Simulation summary

DFT (PBEsol) predicts that orthorhombic lead chlorobromide in Cmmm, orthorhombic (periodic 1/1 multilayer) has a harmonic mean of the directional hole effective masses of 0.969 m_e. WC gives Al4SbAsBi2 in P-4m2 (1 + 1 superlattice) a harmonic mean of the directional hole effective masses of 0.083 m_e. DFT (PBE) predicts that CuPt-ordered GaAlAs2 in R3m has a harmonic mean of the directional hole effective masses of 0.149 m_e. DFT (PBE) predicts that monoclinic ZnMgSi2O6 in Cm, monoclinic (periodic 1/1 multilayer) (remark: doubtful) has a harmonic mean of the directional hole effective masses of 3.205 m_e.